Calculated properties

Task: estimate the r2SCAN result for t-zirconium oxide ([001] axis strained uniaxially by +1%).
Answer: lattice constant a 3.598 Å, lattice constant c 5.280 Å, density 5.988 g/cm³, mean distance to the nearest neighbour 2.070 Å, shortest distance from O to its first shell of neighbours 2.070 Å and longest distance from O to its first shell of neighbours 2.070 Å
Measurements on unstrained ZrO2 (tetragonal, P42/nmc) find a = 5.11 Å (face-centred fluorite-type cell) and a density of 6.1 g/cm³ (theoretical density).

Task: estimate the PBEsol result for ordered Zr0.5Ti0.5V5 [C2/m].
Answer: density of states within about 0.4 eV of the Fermi level 1.628 states/eV per atom

Q: What does r2SCAN+rVV10+SOC give for Y3BiSe4F4 [P3m1]?
A: The volume is 19.2 Å³/atom.

Q: What does HSE06 give for IrNi2ZnB [P4/mmm] (remark: without LO-TO splitting)?
A: The highest zone-center phonon is 730 cm-1.